Simulation summary

1. monoclinic ZrO2 (P21/c), Cl on O's site next to F on O's site, charge -1, spin 1/2, on the O site with 3 Zr at a mean 2.09 Å and the O site with 3 Zr at a mean 2.09 Å, about C1 symmetry, nucleus: O with 4 Zr at 2.15 to 2.26 Å, 3.81 Å from the atom with the most spin: r²SCAN on HSE06 geometries (remark: this charge is never the stable one; in a test radical the isotropic part was over 25% off the all-electron value) isotropic ¹⁷O hyperfine coupling a -3.29 MHz, axial ¹⁷O hyperfine coupling b (A∥ = a + 2b) -3.37 MHz
2. GaN(0001) covered with ¾ Cl per top-layer Ga, one impact of a neutral 50 eV Ar atom, incidence angle 0° from the normal, closest approach of the incident line 1.65 Å to Cl 1.8 Å up and 1.91 Å to Cl 1.8 Å up from the top, substrate temperature 0 K, depths taken below the uppermost host atom, with negative values above it: r²SCAN molecular dynamics (remark: the total energy wasn't well conserved; one trajectory, not a mean) kinetic energy of the slab (at 29.9 fs) 18.05 eV, kinetic energy of the slab (at 56.2 fs) 24.99 eV, kinetic energy of the slab (at 101.9 fs) 15.64 eV, kinetic energy of the slab (at 166.7 fs) 17.51 eV, kinetic energy of the slab (at 206 fs) 23.57 eV, kinetic energy of the slab (at 247.5 fs) 17.85 eV
3. O vacancy with added H and F near the interface of Si4O5N2 on Si(001), a-Si4O5N2 side of interface 1, d = 0.3 Å: r²SCAN (remark: one site in one model; its depth differs with its charge; this method missed its lab check) Si-H bond length (charge state 0) 1.475 Å, harmonic Si-H stretch wavenumber (charge state 0) 2282 cm-1, anharmonic Si-H stretch wavenumber (charge state 0) 2223 cm-1, harmonic Si-D stretch wavenumber (charge state 0) 1642 cm-1, anharmonic Si-D stretch wavenumber (charge state 0) 1611 cm-1
4. wurtzite AlN, iridium incorporated on the aluminum sublattice, charge -1, spin 3/2, about C3v symmetry, nucleus: Ir with 4 N at 2.10 to 2.14 Å, part of the defect and with the most spin: HSE (remark: transition-metal guests' couplings missed their lab check; the orbital term is left out, and may be large; the isotropic part lacks core polarization; in a test radical the isotropic part was over 25% off the all-electron value) axial ¹⁹³Ir hyperfine coupling b (A∥ = a + 2b) 1.36 MHz